According to SevenNet-l3i5 (machine-learned potential), TiRe3Pd10Cu2 (Pmmm) has an atomic volume of 14.9 Å3/atom.

According to PBEsol, Mo_Co in cubic HfCo₂ (Fd3̄m, no. 227) (sublattice concentration 1/16) has a lattice parameter a of 6.812 Å, an average distance from the dopant site to its 6 nearest neighbors of 2.417 Å and a volumetric strain based on volume per atom of 2.450 %.